Calculated properties

| formula | space group | system | method | remark | ¹³⁹La Fermi contact hyperfine coupling [MHz] | anisotropic HF constant b of ¹³⁹La (defined by A∥ = a + 2b) [MHz] |
|---|---|---|---|---|---|---|
| hexagonal La2O3 | P-3m1 | Y–Zr complex (Y(La)–Zr(La)), charge 0, spin 1/2, about Cs symmetry, nucleus: La with 7 O at 2.37 to 2.97 Å, 3.62 Å from the atom with the most spin, mean of 2 alike | PBEsol on HSE06 geometries | this charge is never the stable one; the isotropic part lacks core polarization | -4.17 | 3.91 |